Computed values

1. bismuth (#139): PBEsol+D3 density of states N(E) averaged over approximately E<sub>F</sub> ± 0.2 eV 0.708 states/eV per atom, mean Fermi velocity ⟨v<sub>F</sub>⟩ 12.84 10⁵ m/s
2. cobalt monoboride (#63), applied [010]–[100] shear of +3.38%: SCAN+rVV10 density of states N(E) averaged over approximately E<sub>F</sub> ± 0.2 eV 0.312 states/eV per atom, mean Fermi velocity ⟨v<sub>F</sub>⟩ 3.352 10⁵ m/s, strain energy 4.330 meV per atom, tangential stress 5.736 GPa
3. full-Heusler TiCo<sub>2</sub>Si: AM05 density of states N(E) averaged over approximately E<sub>F</sub> ± 0.2 eV 0.652 states/eV per atom, mean Fermi velocity ⟨v<sub>F</sub>⟩ 2.124 10⁵ m/s, degree of spin polarisation around E<sub>F</sub> -1.32 %, largest single-site spin moment (m<sub>max</sub>) 0.891 Bohr magnetons
4. ReRh2 (Cmcm): LDA density of states N(E) averaged over approximately E<sub>F</sub> ± 0.2 eV 0.623 states/eV per atom
5. Zr<sub>2</sub>NbTe<sub>2</sub> (#139): HSE06+D3(BJ) density of states N(E) averaged over approximately E<sub>F</sub> ± 0.2 eV 0.399 states/eV per atom
6. Ca<sub>2</sub>AuZn<sub>3</sub> (#166): r2SCAN density of states N(E) averaged over approximately E<sub>F</sub> ± 0.2 eV 0.492 states/eV per atom, isotropically averaged Drude plasma energy 6.052 eV, ab-plane unscreened plasma frequency 6.161 eV, intraband plasma frequency ω<sub>p</sub> (E ∥ c) 5.827 eV, ρ × λ (directional average) 11.01 10⁻¹⁶ Ω m², ab-plane ρ × λ 10.32 10⁻¹⁶ Ω m²
7. MgRuIrAl (#216): r2SCAN+SOC density of states N(E) averaged over approximately E<sub>F</sub> ± 0.2 eV 0.770 states/eV per atom, mean Fermi velocity ⟨v<sub>F</sub>⟩ 5.369 10⁵ m/s
8. Zr<sub>2</sub>CSn (#166): HSE06 density of states N(E) averaged over approximately E<sub>F</sub> ± 0.2 eV 0.406 states/eV per atom, mean Fermi velocity ⟨v<sub>F</sub>⟩ 5.857 10⁵ m/s
9. ZrTi<sub>2</sub>Se<sub>6</sub> (#148), (0001) in-plane biaxial strain of +4.5%: GFN1-xTB (tight binding) (remark: doubtful: it relaxed to a cell whose proportions differ from the given one's by over 8%) density of states N(E) averaged over approximately E<sub>F</sub> ± 0.2 eV 2.013 states/eV per atom, strain energy 25.98 meV per atom, mean in-plane stress (negative in compression) 3.957 GPa
10. gallium (#63): WC density of states N(E) averaged over approximately E<sub>F</sub> ± 0.2 eV 0.353 states/eV per atom, mean Fermi velocity ⟨v<sub>F</sub>⟩ 13.93 10⁵ m/s
11. KNaCd2Bi2 (P4mm), on the lattice of KNaMg2Bi2: HSE06 density of states N(E) averaged over approximately E<sub>F</sub> ± 0.2 eV 0.039 states/eV per atom
12. B2 PdIn, (111) in-plane biaxial strain of +1%: r2SCAN+rVV10 density of states N(E) averaged over approximately E<sub>F</sub> ± 0.2 eV 0.314 states/eV per atom, mean Fermi velocity ⟨v<sub>F</sub>⟩ 11.05 10⁵ m/s, strain energy 1.823 meV per atom, mean in-plane stress (negative in compression) 1.967 GPa